{"compound": "short-circuited NiAl(110)/wurtzite AlN(0001)/NiAl(110) capacitor", "system": "8 cation planes thick, CsCl-type NiAl strained to fit the film, abrupt single-domain model, polarized from bottom to top, with one N moved from the film's outermost layer into the electrode at the bottom interface, one per 42 Å², neutral cell", "method": "PBEsol with a finer k-mesh on r²SCAN+rVV10 geometries", "remark": "not checked against measurements; the electrode is strained by up to 6.0%; an electrode reconstructed", "energy change on moving that nitrogen atom into the electrode [eV]": 3.47}